We ran r2SCAN+rVV10 on polar orthorhombic Hf0.5Zr0.5O2 (space group Pca2_1) with 6.25% of the cations replaced by La and 3.12% of the anions replaced by Cl (stress-free, one quasi-random Hf15Zr15La2O62Cl2 cell) and found that its effective number of nearest neighbors of O is 3.3, its mean bond distance of O to its bonded neighbours is 2.147 Å, its effective number of nearest neighbors of Cl is 3.3 and its mean bond distance of Cl to its bonded neighbours is 2.550 Å. We ran r2SCAN+rVV10 on P21/c Hf0.5Zr0.5O2 co-doped with 3.12% La on the cation sublattice and 1.56% H on the anion sublattice (stress-free, one quasi-random Zr16Hf15LaO63H cell) and found that its effective number of nearest neighbors of O is 3.4, its mean bond distance of O to its bonded neighbours is 2.139 Å, its effective number of nearest neighbors of H is 2.9 and its mean bond distance of H to its bonded neighbours is 2.076 Å. We ran r2SCAN+rVV10 on Pca2₁ ZrO2 with Ga on 9.38% and V on 9.38% of the cation sites (stress-free, one quasi-random Zr26Ga3V3O64 cell) (remark: the polar phase is strongly distorted) and found that its effective number of nearest neighbors of O is 2.9 and its mean bond distance of O to its bonded neighbours is 2.058 Å.